Computed values

At the WC level, TiFeCoGa (space group F-43m) (keeping the TiFeCoAl lattice) shows a magnetic moment of 0.0 μB/atom. According to r2SCAN+D3(BJ), CdCuVO4 (space group Cm) has a magnetic moment of 0.2 μB/atom. According to optB86b-vdW, MgSc2Rh (space group P4mm) (at 6 GPa) has a magnetic moment of 0.0 μB/atom. At the LDA (VWN) level, Mn6Zn2CN (space group Fm-3m) shows a magnetic moment of 1.4 μB/atom. At the PBEsol+SOC level, WMn2Pt (space group P4/mmm) (+0.8% uniaxial strain along [110]) shows a magnetic moment of 0.5 μB/atom. According to r²SCAN, CsLiMnTe2 (space group I-4m2) (-1.6% isotropic strain within the (001) plane) (remark: not the ground state) has a magnetic moment of 1.0 μB/atom. At the HSE level, MnCo5P (space group P4/mmm) shows a magnetic moment of 1.7 μB/atom. According to r2SCAN+rVV10, FeNi2Cu (space group P4/mmm) has a magnetic moment of 1.0 μB/atom. According to r²SCAN, Sc3Co2Ga (space group P4/mmm) has a magnetic moment of 0.2 μB/atom. According to BEEF-vdW, VWS2Te2 (space group P3m1) has a magnetic moment of 0.1 μB/atom. According to HSE, Sc2Mn2Ni3Rh (space group Fmmm) (remark: doubtful: the cell isn't fully relaxed) has a magnetic moment of 1.2 μB/atom. At the HSE level, L12 Ni3Co (space group Pm-3m) shows a magnetic moment of 1.1 μB/atom. Measurements on Co0.25Ni0.75 (alloy, fcc, Fm-3m) find a saturation moment per atom of 0.876 μB (298 K). At the vdW-DF-C09 level, Li2CdTi6C3 (space group Cm) shows a magnetic moment of 0.1 μB/atom. At the WC level, TiW2Mo2C5 (space group P3m1) shows a magnetic moment of 0.0 μB/atom. According to LDA, D019 WCo3 (-3% (0001) biaxial strain, out-of-plane dimension fixed) has a magnetic moment of 0.0 μB/atom. At the MS0 level, CoRh2Pt (space group I-4m2) shows a magnetic moment of 0.7 μB/atom. According to r²SCAN, Gd3ScO (space group Pm-3m) (+2.4% (001) biaxial strain, out-of-plane dimension fixed) (remark: not the ground state) has a magnetic moment of 5.0 μB/atom. At the HSE level, GeRu2O6 (space group P-31m) shows a magnetic moment of 0.4 μB/atom. At the mBEEF level, Co3NiMn4 (space group Im-3m) shows a magnetic moment of 2.2 μB/atom. According to HISS, Sr2Mn3As2O2 (space group I-4m2) has a magnetic moment of 0.6 μB/atom. At the HSE level, LaMnCo2 (space group R-3m) (remark: doubtful: it relaxed to a cell whose proportions differ from the given one's by over 8%) shows a magnetic moment of 1.9 μB/atom. At the GGA-PBEsol level, FrRuCl4F2 (space group P-1) (remark: not the ground state) shows a magnetic moment of 0.4 μB/atom. At the OFR2 level, HfMnRuRh (space group F-43m) shows a magnetic moment of 1.1 μB/atom. According to SCAN, FeIr7 (space group Fm-3m) (remark: not the ground state) has a magnetic moment of 0.5 μB/atom.